Q: What does HSE06 on r²SCAN geometries give for an O atom (bonded to 1 In and 3 Ga; to 1 In and 2 Ga without the defect; 3.63 Å from the defect) at an O vacancy (charge +2; the missing O was bonded to 1 In, 1 Ga and 2 Zn; nearest metals Zn at 2.2 Å, Zn at 2.4 Å, In at 2.4 Å, Ga at 3.0 Å and In at 3.6 Å) in InGaZnO₄ in the amorphous state (remark: such values missed their lab check; a learned potential made the glass; includes a lasting rearrangement of the glass)?
A: The nuclear quadrupole coupling constant C_Q of ¹⁷O is 3.10 MHz.

Q: What does HSE06 on r²SCAN geometries give for an O atom (bonded to 2 In and 1 Ga at 1.85 to 2.17 Å) in amorphous In-Ga oxide (In:Ga = 3:1) (defect-free, quenched sample 1) (remark: such values missed their lab check; a learned potential made the glass)?
A: The nuclear quadrupole coupling constant C_Q of ¹⁷O is 4.43 MHz.

Task: estimate the HSE06 on r²SCAN geometries result for an O atom (bonded to 3 Ga; 2.69 Å from the defect) at interstitial H (charge -1; as a hydroxyl; nearest metals Ga at 2.4 Å, Ga at 2.4 Å, Ga at 2.8 Å, Ga at 3.0 Å and Ga at 3.3 Å) in Ga₂O₃ in the amorphous state (remark: such values missed their lab check; a learned potential made the glass; metals trap two of the electrons, and in HSE06 such forms are almost never as stable as charge +1; includes a lasting rearrangement of the glass).
Answer: nuclear quadrupole coupling constant C_Q of ¹⁷O 5.88 MHz

Task: estimate the LAK on r²SCAN geometries result for an O atom (bonded to 4 In; 3.38 Å from the defect) at interstitial H (charge +1; as a hydroxyl; nearest metals In at 2.5 Å, In at 2.6 Å, In at 2.7 Å, In at 2.9 Å and In at 3.1 Å) in amorphous mixed oxide of indium, gallium and zinc in the atomic proportions 10:1:1 (remark: such values missed their lab check; a learned potential made the glass; includes a lasting rearrangement of the glass).
Answer: nuclear quadrupole coupling constant C_Q of ¹⁷O 0.91 MHz